DFT results

W₄RuRhAg₂ in P4/mmm, No. 123, 1/1 superlattice by rVV10 (remark: doubtful: it includes the strain energy of another functional's geometry) => formation energy 0.44 eV/atom
Zr4TeSe in C2/m by HSE06 => formation energy -0.84 eV/atom
ScHf2As in Cmcm by SevenNet-l3i5 (machine-learned potential) => formation energy -0.66 eV/atom
ZrPdPtSi₂ in I-4m2, No. 119 by PET-OMAD-S (machine-learned potential) => formation energy -0.91 eV/atom
Y₃Sc₃Zn₂N₂ in R-3m, No. 166, 1/1 superlattice by HSE06 (remark: doubtful: it includes the strain energy of another functional's geometry) => formation energy -0.95 eV/atom
Ba2CuO3 in Immm by OFR2 (remark: doubtful: it includes the strain energy of another functional's geometry) => formation energy -2.11 eV/atom
SnGeSTe in R3m, No. 160 by WC (remark: doubtful: it includes the strain energy of another functional's geometry) => formation energy -0.26 eV/atom
CuInSeS in Pmm2, No. 25, 1/1 superlattice by PET-MAD-S 1.6 (machine-learned potential) => formation energy -0.60 eV/atom
NbGeO₄ in Cmmm, No. 65, 1/1 superlattice by r2SCAN => formation energy -2.34 eV/atom
TaNbS₄ in R3m, No. 160, 1/1 superlattice by r2SCAN+D3(BJ) => formation energy -1.27 eV/atom
MgLaGa₄ in F-43m, No. 216 by MACE-MPA-0 (machine-learned potential) => formation energy -0.30 eV/atom
Pb3Se2I2 in C2/m by PET-MAD-S 1.6 (machine-learned potential) => formation energy -0.79 eV/atom
BaCdBiH in P4/nmm, No. 129 by PBEsol+D3(BJ) => formation energy -0.63 eV/atom
Na₂SrCaSb₂ in P-4m2, No. 115, 2/2 superlattice by r2SCAN => formation energy -0.96 eV/atom
MgSnSi₂O₆, sheet by MS1 (remark: doubtful: it includes the strain energy of another functional's geometry) => formation energy -2.38 eV/atom
Ta6WIr5 in Cmmm by LDA (remark: doubtful: it includes the strain energy of another functional's geometry) => formation energy -0.41 eV/atom
Sc2HfIn in P4/mmm by PET-OMat-S (machine-learned potential) => formation energy -0.23 eV/atom
BaAu₂Ga₂ in P4/nmm, No. 129 by HSE06 (remark: doubtful: it includes the strain energy of another functional's geometry) => formation energy -0.58 eV/atom
AgAuIn4 in P4/nbm, 1 + 1 superlattice by PBEsol => formation energy -0.13 eV/atom
Hf₄Ni in I4/mmm, No. 139 by r2SCAN => formation energy -0.15 eV/atom
AuZn₂ in Fm-3m, No. 225 by rSCAN => formation energy -0.14 eV/atom
BaSrAu₃Al₄As in P-4m2, No. 115, 2/2 superlattice by r2SCAN => formation energy -0.66 eV/atom
Ba2Au3Al4As in P-4m2 by LDA (remark: doubtful: it includes the strain energy of another functional's geometry) => formation energy -0.65 eV/atom
Ta6FeRu in Amm2, 1 + 1 superlattice by HSE06 => formation energy -0.03 eV/atom
TaRhCuNi₃ in R3m, No. 160 by r2SCAN+rVV10 (remark: doubtful: it includes the strain energy of another functional's geometry) => formation energy -0.25 eV/atom
LaFeGe in P4/nmm, No. 129 by r2SCAN+rVV10 => formation energy -0.35 eV/atom
PtAuNiGa in P4/nmm, No. 129, 1/1 superlattice by PBEsol => formation energy -0.28 eV/atom
HfZrSe₂Te₂ in P-3m1, No. 164, 2/2 superlattice by r2SCAN+D3(BJ) => formation energy -1.29 eV/atom
niobium diarsenide in C2/m, No. 12 by PBEsol => formation energy -0.60 eV/atom
Cu₂TlInSe₄ in I-4, No. 82, 1/1 superlattice by LDA (remark: doubtful: it includes the strain energy of another functional's geometry) => formation energy -0.29 eV/atom
La2Y2GePTe2 in Cmmm, 1 + 1 superlattice by PET-MAD-S 1.6 (machine-learned potential) => formation energy -1.52 eV/atom
MoSi in Pnma, No. 62 by rMS-RPBEl (remark: doubtful: it includes the strain energy of another functional's geometry) => formation energy -0.20 eV/atom